Relaxed structures from a DFT study of N substituting for O at the (011) twin boundary in monoclinic HfO2

They can include metastable forms and reference structures, such as a clean host or a free molecule. Learned potentials proposed many of the starting structures, and made any amorphous part.

A periodic cell (Hf108NO215, charge -1), relaxed in r2SCAN:
324
Lattice="9.3556 -7.3571 0 5.9847 7.3571 0 -0.0218 0.1695 32.8333" pbc="T T T"
O 9.644 -6.741 0.235
O 5.402 0.616 0.235
O 10.515 0.616 0.234
O 5.95 -1.962 1.121
O 11.063 -1.962 1.12
O 6.821 5.396 1.121
O 3.03 0.945 1.435
O 8.144 0.945 1.435
O 13.257 0.944 1.435
Hf 9.019 -5.008 1.478
O 8.328 -2.9 1.46
Hf 4.777 2.35 1.477
Hf 9.89 2.35 1.477
O 4.085 4.458 1.46
O 9.199 4.458 1.46
Hf 4.327 -0.871 1.664
Hf 9.44 -0.871 1.664
Hf 14.554 -0.871 1.665
O 10.748 -4.427 2.324
O 6.506 2.93 2.325
O 11.619 2.93 2.324
O 9.554 -6.734 2.699
O 5.312 0.623 2.698
O 10.425 0.623 2.698
Hf 6.783 -2.79 2.974
Hf 11.896 -2.79 2.975
Hf 7.654 4.567 2.975
O 2.708 -0.864 3.209
O 7.822 -0.864 3.209
O 12.935 -0.864 3.209
O 7.918 -4.649 3.373
Hf 2.066 1.17 3.362
Hf 7.179 1.17 3.363
Hf 12.293 1.169 3.363
O 3.676 2.708 3.373
O 8.79 2.708 3.374
O 5.007 -1.904 3.479
O 10.12 -1.904 3.479
O 5.878 5.454 3.48
O 10.348 -5.426 4.923
O 6.105 1.931 4.923
O 11.219 1.931 4.923
O 7.417 -2.732 5.001
O 12.531 -2.732 5.002
O 8.289 4.626 5.002
Hf 3.905 -1.238 5.072
Hf 9.018 -1.237 5.073
Hf 14.131 -1.238 5.073
O 3.239 0.799 5.161
O 8.352 0.799 5.161
O 13.465 0.799 5.161
Hf 8.559 -4.598 5.433
Hf 4.317 2.759 5.433
Hf 9.43 2.759 5.433
O 4.591 -3.004 6.041
O 9.704 -3.004 6.041
O 5.646 -0.647 5.978
O 10.76 -0.647 5.979
O 5.462 4.353 6.042
O 6.517 6.71 5.979
Hf 1.671 0.924 6.676
Hf 6.784 0.925 6.678
Hf 11.897 0.924 6.678
O 6.993 -4.492 6.922
Hf 6.357 -2.447 6.943
Hf 11.469 -2.447 6.946
O 2.751 2.865 6.923
O 7.864 2.866 6.922
Hf 7.227 4.91 6.944
O 2.81 -0.966 7.045
O 7.923 -0.965 7.045
O 13.036 -0.966 7.046
O 9.265 -5.544 7.23
O 5.022 1.812 7.231
O 10.136 1.813 7.231
O 5.218 -1.807 8.51
O 10.33 -1.806 8.511
O 6.087 5.549 8.511
O 2.318 0.964 8.694
O 7.432 0.965 8.694
O 12.545 0.965 8.695
Hf 8.127 -4.907 8.815
O 7.489 -2.862 8.823
O 12.6 -2.863 8.825
Hf 3.884 2.451 8.816
Hf 8.998 2.451 8.816
O 8.358 4.495 8.824
Hf 3.457 -0.92 9.077
Hf 8.571 -0.918 9.079
Hf 13.683 -0.92 9.079
O 9.891 -4.349 9.705
O 5.65 3.007 9.704
O 10.764 3.008 9.705
O 8.839 -6.706 9.76
O 4.595 0.651 9.763
O 9.71 0.653 9.764
Hf 5.927 -2.753 10.324
Hf 11.037 -2.755 10.329
Hf 6.794 4.602 10.325
O 1.889 -0.796 10.584
O 7.002 -0.794 10.585
O 12.112 -0.794 10.585
O 7.064 -4.628 10.741
Hf 1.222 1.24 10.685
Hf 6.333 1.241 10.691
Hf 11.447 1.242 10.689
O 2.822 2.726 10.739
O 7.935 2.728 10.741
O 4.137 -1.926 10.817
O 9.25 -1.92 10.819
O 5.003 5.432 10.819
O 9.471 -5.458 12.259
O 5.228 1.905 12.263
O 10.342 1.903 12.265
O 6.566 -2.704 12.366
O 11.677 -2.711 12.367
Hf 3.065 -1.168 12.392
Hf 8.177 -1.167 12.399
Hf 13.276 -1.173 12.396
O 7.438 4.647 12.366
O 2.415 0.865 12.54
O 7.529 0.866 12.542
O 12.64 0.864 12.544
Hf 7.701 -4.559 12.777
Hf 3.453 2.798 12.782
Hf 8.571 2.797 12.78
O 4.935 -0.622 13.046
O 5.795 6.729 13.043
O 10.04 -0.627 13.062
O 8.857 -2.934 13.399
O 4.61 4.424 13.407
O 9.729 4.43 13.412
Hf 0.794 0.864 14.085
Hf 5.912 0.873 14.098
Hf 11.026 0.871 14.1
O 6.16 -4.435 14.286
O 11.261 -4.443 14.293
Hf 5.463 -2.34 14.289
Hf 10.551 -2.343 14.329
O 2.097 -0.957 14.304
O 12.321 -0.958 14.322
O 7.222 -0.949 14.328
O 7.019 2.904 14.282
Hf 6.323 5.012 14.287
O 8.531 -5.39 14.615
O 4.284 1.966 14.62
O 9.404 1.977 14.623
O 4.835 -0.598 15.503
O 9.959 -0.573 15.514
O 5.723 6.77 15.496
Hf 7.418 -4.596 16.057
O 6.615 -2.683 16.093
O 11.743 -2.687 16.119
Hf 2.964 -1.051 16.135
Hf 13.205 -1.035 16.149
O 1.956 0.929 16.131
O 12.18 0.97 16.134
Hf 3.141 2.734 16.063
Hf 8.259 2.732 16.063
O 7.497 4.663 16.073
O 9.13 -2.905 16.21
Hf 8.102 -1.06 16.17
O 7.053 0.959 16.154
O 4.897 4.464 16.24
O 4.014 -2.901 16.268
O 8.527 -5.428 17.531
O 9.409 1.948 17.536
O 4.298 1.963 17.533
Hf 5.373 -2.539 17.821
Hf 6.243 4.814 17.812
O 11.225 -4.567 17.9
O 6.138 -4.513 17.949
Hf 10.547 -2.544 17.903
O 1.791 -1.032 17.897
O 6.888 -1.015 17.903
O 12.02 -0.978 17.877
Hf 0.807 0.863 18.043
Hf 11.044 0.885 18.049
O 7.02 2.844 17.953
Hf 5.91 0.889 18.07
O 9.507 -0.715 18.239
O 14.617 -0.728 18.209
O 4.399 -0.708 18.254
O 8.854 -3.086 18.986
O 4.727 4.24 19.05
O 9.777 4.267 19.038
Hf 7.686 -4.673 19.4
Hf 3.399 2.741 19.406
Hf 8.561 2.697 19.406
O 2.326 0.801 19.612
O 7.454 0.804 19.618
O 12.554 0.802 19.623
Hf 8.07 -1.25 19.71
Hf 13.161 -1.296 19.712
Hf 2.965 -1.244 19.717
O 6.505 -2.692 19.826
N 11.636 -2.741 19.784
O 7.408 4.665 19.83
O 9.314 -5.839 19.907
O 5.074 1.534 19.926
O 10.186 1.526 19.916
O 4.26 -1.596 21.248
O 9.352 -1.615 21.243
O 5.13 5.753 21.251
O 7.02 -4.659 21.42
O 7.886 2.693 21.422
Hf 1.2 1.235 21.497
Hf 6.305 1.239 21.499
Hf 11.435 1.236 21.497
O 2.795 2.639 21.456
O 1.879 -0.778 21.616
O 6.981 -0.776 21.614
O 12.104 -0.77 21.629
Hf 5.879 -2.733 21.828
Hf 11.014 -2.743 21.775
Hf 6.742 4.622 21.825
O 9.752 -4.291 22.219
O 10.621 3.073 22.227
O 5.514 3.068 22.25
O 8.918 -6.66 22.632
O 4.682 0.69 22.648
O 9.788 0.699 22.62
Hf 8.567 -0.854 23.06
Hf 13.672 -0.85 23.061
Hf 3.444 -0.849 23.069
O 7.448 -2.809 23.295
O 12.571 -2.811 23.289
O 8.321 4.547 23.293
Hf 8.129 -4.833 23.363
Hf 3.867 2.52 23.37
Hf 8.988 2.52 23.365
O 2.31 1.047 23.5
O 7.434 1.063 23.492
O 12.543 1.072 23.487
O 5.08 -1.958 23.659
O 10.195 -1.942 23.659
O 5.96 5.41 23.657
O 9.365 -5.231 24.932
O 5.12 2.124 24.938
O 10.234 2.126 24.929
O 2.783 -0.897 25.108
O 7.893 -0.892 25.102
O 13.007 -0.888 25.099
Hf 6.334 -2.347 25.199
Hf 11.44 -2.345 25.183
Hf 7.203 5.009 25.199
O 6.999 -4.372 25.298
O 2.752 2.983 25.294
O 7.869 2.984 25.296
Hf 1.648 1.022 25.51
Hf 6.762 1.025 25.505
Hf 11.879 1.027 25.503
O 5.533 -0.524 25.954
O 10.65 -0.521 25.957
O 6.404 6.833 25.956
O 4.702 -2.898 26.355
O 9.814 -2.896 26.35
O 5.572 4.46 26.352
Hf 8.574 -4.443 26.747
Hf 4.33 2.913 26.745
Hf 9.444 2.911 26.746
O 3.215 0.953 26.973
O 8.329 0.954 26.971
O 13.443 0.954 26.971
Hf 3.892 -1.064 27.068
Hf 9.007 -1.062 27.065
Hf 14.115 -1.064 27.066
O 7.434 -2.519 27.166
O 12.548 -2.52 27.164
O 8.305 4.836 27.167
O 10.185 -5.584 27.343
O 5.944 1.773 27.342
O 11.059 1.775 27.338
O 5.129 -1.351 28.666
O 10.241 -1.352 28.664
O 5.998 6.005 28.664
O 7.931 -4.485 28.76
O 3.689 2.871 28.761
O 8.803 2.871 28.76
Hf 2.132 1.429 28.858
Hf 7.245 1.429 28.857
Hf 12.359 1.43 28.856
O 2.757 -0.623 28.969
O 7.871 -0.623 28.968
O 12.983 -0.623 28.968
Hf 6.762 -2.515 29.171
Hf 11.875 -2.516 29.168
Hf 7.632 4.841 29.171
O 5.546 -4.084 29.536
O 10.66 -4.084 29.537
O 6.418 3.273 29.538
O 0.684 0.89 30.313
O 5.798 0.89 30.313
O 10.91 0.891 30.31
Hf 4.285 -0.693 30.522
Hf 9.398 -0.693 30.521
Hf 14.511 -0.693 30.521
O 8.308 -2.67 30.629
O 4.066 4.687 30.628
O 9.179 4.686 30.629
O 3.306 1.207 30.684
O 8.419 1.207 30.684
O 13.532 1.208 30.683
Hf 9.083 -4.638 30.759
Hf 4.841 2.719 30.759
Hf 9.954 2.719 30.759
O 5.913 -1.761 31.045
O 11.027 -1.76 31.044
O 6.784 5.597 31.044
O 10.472 -4.27 32.292
O 6.229 3.087 32.292
O 11.344 3.087 32.291
O 3.15 -0.777 32.422
O 8.264 -0.777 32.422
O 13.377 -0.776 32.421
Hf 2.14 1.224 32.445
Hf 7.254 1.224 32.444
Hf 12.368 1.224 32.445
O 7.856 -4.493 32.508
Hf 7.055 -2.571 32.516
Hf 12.168 -2.571 32.515
O 3.613 2.865 32.508
O 8.727 2.865 32.508
Hf 7.926 4.786 32.516

A periodic cell (Hf108NO215, charge -1), relaxed in r2SCAN:
324
Lattice="9.3556 -7.3571 0 5.9847 7.3571 0 -0.0218 0.1695 32.8333" pbc="T T T"
O 9.64 -6.737 0.231
O 5.398 0.62 0.231
O 10.511 0.621 0.23
O 5.942 -1.962 1.115
O 11.056 -1.962 1.115
O 6.813 5.396 1.115
O 3.023 0.944 1.432
O 8.137 0.944 1.432
O 13.25 0.943 1.432
Hf 9.01 -5.008 1.478
O 8.319 -2.9 1.457
Hf 4.768 2.349 1.478
Hf 9.881 2.349 1.478
O 4.078 4.458 1.457
O 9.191 4.458 1.457
Hf 4.319 -0.872 1.661
Hf 9.432 -0.872 1.66
Hf 14.546 -0.872 1.661
O 10.741 -4.428 2.319
O 6.499 2.929 2.319
O 11.612 2.929 2.319
O 9.546 -6.735 2.695
O 5.303 0.622 2.695
O 10.417 0.622 2.695
Hf 6.773 -2.79 2.971
Hf 11.887 -2.79 2.971
Hf 7.645 4.567 2.972
O 2.699 -0.864 3.205
O 7.812 -0.864 3.205
O 12.926 -0.864 3.205
O 7.91 -4.65 3.37
Hf 2.057 1.169 3.359
Hf 7.17 1.169 3.359
Hf 12.284 1.169 3.36
O 3.667 2.708 3.37
O 8.781 2.708 3.37
O 4.997 -1.905 3.475
O 10.11 -1.905 3.474
O 5.868 5.453 3.476
O 10.337 -5.426 4.918
O 6.095 1.932 4.918
O 11.208 1.932 4.918
O 7.406 -2.732 4.997
O 12.52 -2.732 4.997
O 8.277 4.625 4.998
Hf 3.894 -1.238 5.069
Hf 9.008 -1.238 5.069
Hf 14.121 -1.238 5.07
O 3.228 0.799 5.157
O 8.342 0.799 5.156
O 13.455 0.798 5.157
Hf 8.548 -4.598 5.43
Hf 4.306 2.759 5.431
Hf 9.419 2.759 5.43
O 4.58 -3.004 6.037
O 9.693 -3.004 6.037
O 5.635 -0.647 5.973
O 10.749 -0.648 5.972
O 5.45 4.353 6.038
O 6.506 6.71 5.975
Hf 1.659 0.925 6.673
Hf 6.772 0.925 6.673
Hf 11.885 0.925 6.674
O 6.981 -4.493 6.917
Hf 6.344 -2.447 6.94
Hf 11.458 -2.447 6.94
O 2.739 2.865 6.918
O 7.852 2.867 6.918
Hf 7.214 4.911 6.943
O 2.797 -0.966 7.041
O 7.911 -0.964 7.039
O 13.024 -0.965 7.042
O 9.253 -5.544 7.226
O 5.011 1.812 7.226
O 10.123 1.811 7.226
O 5.203 -1.805 8.506
O 10.317 -1.805 8.505
O 6.073 5.548 8.509
O 2.305 0.963 8.69
O 7.417 0.967 8.689
O 12.53 0.964 8.691
Hf 8.112 -4.907 8.81
O 7.473 -2.861 8.816
O 12.587 -2.863 8.821
Hf 3.871 2.45 8.813
Hf 8.983 2.453 8.812
O 8.345 4.497 8.82
Hf 3.443 -0.92 9.075
Hf 8.556 -0.918 9.073
Hf 13.669 -0.92 9.078
O 9.877 -4.351 9.699
O 5.634 3.01 9.701
O 10.75 3.009 9.696
O 8.825 -6.706 9.754
O 4.582 0.652 9.759
O 9.693 0.653 9.76
Hf 5.91 -2.753 10.318
Hf 11.02 -2.755 10.319
Hf 6.782 4.604 10.326
O 1.872 -0.797 10.581
O 6.986 -0.79 10.577
O 12.097 -0.797 10.58
O 7.049 -4.626 10.732
Hf 1.208 1.239 10.683
Hf 6.32 1.244 10.685
Hf 11.43 1.242 10.685
O 2.807 2.726 10.736
O 7.92 2.734 10.737
O 4.12 -1.925 10.816
O 9.229 -1.927 10.807
O 4.994 5.438 10.823
O 9.453 -5.47 12.256
O 5.215 1.906 12.259
O 10.325 1.918 12.256
O 6.547 -2.701 12.356
O 11.659 -2.715 12.36
Hf 3.046 -1.17 12.394
Hf 8.159 -1.161 12.387
Hf 13.262 -1.171 12.396
O 7.419 4.652 12.37
O 2.4 0.858 12.534
O 7.514 0.872 12.533
O 12.625 0.867 12.53
Hf 7.684 -4.561 12.769
Hf 3.439 2.79 12.778
Hf 8.55 2.806 12.783
O 4.917 -0.618 13.045
O 10.025 -0.617 13.02
O 5.763 6.728 13.082
O 8.835 -2.933 13.386
O 4.582 4.424 13.422
O 9.711 4.436 13.419
Hf 0.783 0.869 14.099
Hf 5.906 0.872 14.091
Hf 11.006 0.876 14.082
O 11.245 -4.472 14.275
O 6.147 -4.433 14.269
Hf 5.46 -2.339 14.277
Hf 10.543 -2.344 14.276
O 2.074 -0.951 14.312
O 7.207 -0.943 14.314
O 12.284 -0.944 14.296
O 7.001 2.903 14.288
Hf 6.291 5.018 14.318
O 8.517 -5.389 14.612
O 4.276 1.959 14.617
O 9.384 1.976 14.616
O 4.832 -0.602 15.507
O 9.938 -0.59 15.467
O 5.71 6.763 15.564
O 11.719 -2.712 16.033
Hf 7.393 -4.616 16.055
O 6.612 -2.692 16.077
Hf 2.959 -1.056 16.131
Hf 13.13 -1.054 16.145
O 12.152 0.987 16.099
Hf 3.146 2.733 16.058
Hf 8.26 2.728 16.072
O 7.485 4.655 16.081
O 9.128 -2.896 16.226
Hf 8.095 -1.057 16.165
O 1.95 0.946 16.152
O 7.049 0.951 16.16
O 4.002 -2.905 16.273
O 4.876 4.454 16.264
O 8.538 -5.425 17.531
O 4.298 1.937 17.533
O 9.409 1.941 17.534
Hf 5.367 -2.554 17.812
Hf 10.53 -2.513 17.81
Hf 6.24 4.82 17.82
O 6.157 -4.513 17.947
O 11.27 -4.511 17.934
O 1.818 -1.04 17.888
O 6.873 -1.038 17.899
N 12.017 -1.017 17.907
Hf 11.079 0.846 18.048
O 7.011 2.844 17.961
Hf 0.816 0.863 18.052
Hf 5.919 0.865 18.055
O 9.436 -0.711 18.168
O 4.407 -0.721 18.267
O 5.368 6.648 18.369
O 8.914 -3.077 19.028
O 4.672 4.252 19.04
O 9.79 4.248 19.055
Hf 7.706 -4.647 19.402
Hf 3.445 2.699 19.399
Hf 8.577 2.671 19.391
O 2.34 0.791 19.613
O 7.444 0.794 19.611
Hf 2.967 -1.26 19.712
Hf 8.085 -1.257 19.693
Hf 13.155 -1.239 19.665
O 12.597 0.847 19.654
O 11.63 -2.756 19.842
O 6.528 -2.699 19.824
O 7.404 4.656 19.825
O 9.353 -5.779 19.916
O 5.074 1.52 19.922
O 10.181 1.47 19.918
O 4.269 -1.596 21.245
O 9.378 -1.601 21.238
O 5.127 5.737 21.261
O 7.03 -4.642 21.434
O 2.791 2.672 21.434
O 7.893 2.68 21.416
Hf 1.21 1.237 21.497
Hf 6.319 1.233 21.495
Hf 11.443 1.241 21.493
O 1.882 -0.779 21.613
O 6.995 -0.78 21.614
O 12.094 -0.783 21.601
Hf 5.889 -2.733 21.825
Hf 11 -2.739 21.823
Hf 6.74 4.624 21.816
O 9.766 -4.287 22.249
O 5.518 3.062 22.24
O 10.622 3.073 22.213
O 8.92 -6.657 22.619
O 4.684 0.69 22.639
O 9.798 0.698 22.631
Hf 13.679 -0.856 23.043
Hf 3.449 -0.854 23.062
Hf 8.568 -0.846 23.057
O 7.457 -2.804 23.299
O 12.566 -2.813 23.293
O 8.323 4.546 23.288
Hf 8.123 -4.835 23.365
Hf 3.879 2.516 23.366
Hf 8.992 2.521 23.357
O 2.318 1.054 23.491
O 7.434 1.062 23.486
O 12.545 1.062 23.479
O 5.084 -1.962 23.656
O 10.201 -1.947 23.655
O 5.96 5.407 23.66
O 9.365 -5.238 24.931
O 5.125 2.125 24.932
O 10.24 2.13 24.924
O 2.786 -0.895 25.101
O 7.898 -0.888 25.099
O 13.011 -0.89 25.095
Hf 6.338 -2.346 25.196
Hf 11.451 -2.346 25.193
Hf 7.207 5.008 25.194
O 7 -4.375 25.291
O 2.757 2.982 25.293
O 7.872 2.982 25.292
Hf 1.652 1.022 25.505
Hf 6.767 1.025 25.502
Hf 11.88 1.024 25.498
O 5.535 -0.523 25.948
O 10.65 -0.522 25.95
O 6.41 6.832 25.954
O 9.816 -2.897 26.347
O 4.706 -2.897 26.352
O 5.575 4.459 26.35
Hf 8.576 -4.446 26.743
Hf 4.333 2.911 26.743
Hf 9.448 2.911 26.741
O 3.218 0.952 26.969
O 8.332 0.954 26.968
O 13.444 0.953 26.966
Hf 3.894 -1.064 27.064
Hf 9.008 -1.062 27.063
Hf 14.119 -1.063 27.061
O 7.436 -2.519 27.16
O 12.548 -2.52 27.16
O 8.308 4.837 27.162
O 10.188 -5.585 27.338
O 5.946 1.77 27.337
O 11.06 1.771 27.332
O 10.242 -1.351 28.66
O 5.13 -1.349 28.661
O 5.999 6.007 28.66
O 7.931 -4.486 28.755
O 3.689 2.872 28.756
O 8.803 2.871 28.755
Hf 2.133 1.429 28.855
Hf 7.246 1.429 28.854
Hf 12.358 1.429 28.852
O 2.757 -0.623 28.965
O 7.871 -0.623 28.964
O 12.983 -0.623 28.963
Hf 6.761 -2.516 29.166
Hf 11.875 -2.516 29.166
Hf 7.632 4.841 29.166
O 5.544 -4.083 29.528
O 10.658 -4.083 29.53
O 6.416 3.273 29.53
O 0.684 0.891 30.309
O 5.798 0.891 30.31
O 10.91 0.891 30.306
Hf 4.283 -0.693 30.519
Hf 9.396 -0.693 30.518
Hf 14.509 -0.693 30.518
O 8.306 -2.671 30.625
O 4.064 4.686 30.625
O 9.178 4.686 30.625
O 3.305 1.208 30.68
O 8.419 1.208 30.68
O 13.531 1.208 30.679
Hf 9.083 -4.638 30.756
Hf 4.841 2.72 30.756
Hf 9.954 2.72 30.756
O 5.912 -1.76 31.038
O 11.026 -1.759 31.038
O 6.783 5.598 31.039
O 10.476 -4.267 32.281
O 6.234 3.091 32.281
O 11.348 3.091 32.279
O 3.147 -0.777 32.417
O 8.26 -0.777 32.417
O 13.374 -0.776 32.417
Hf 2.137 1.224 32.44
Hf 7.25 1.224 32.44
Hf 12.364 1.224 32.44
O 7.857 -4.493 32.505
Hf 7.049 -2.574 32.512
Hf 12.163 -2.573 32.512
O 3.614 2.864 32.505
O 8.728 2.864 32.505
Hf 7.92 4.784 32.512
